Computed values

Task: estimate the r2SCAN meta-GGA result for Ta4Ga2C (Pbam).
Answer: mean atomic volume 15.7 Å^3/atom

Q: What does r2SCAN meta-GGA give for the (010) surface plane of orthorhombic BaN$_{2}$Si (No. 64)?
A: The E$_{ad}$ (intact H$_{2}$, r2SCAN) is -0.12 eV.

Task: estimate the r2SCAN meta-GGA result for the (0001) surface of Ba6Ti3Te2O18 (R-3m).
Answer: specific surface energy 0.52 J m-2

Task: estimate the r2SCAN meta-GGA result for Ga2Cr5S8 (C2/m).
Answer: maximum local moment m$_{max}$ 3.17 μB, magnetic polarization J 0.00 T, Fermi-level spin polarization magnitude 0.00 % and energy change from FM to the most stable non-FM ordering -14 meV per magnetic atom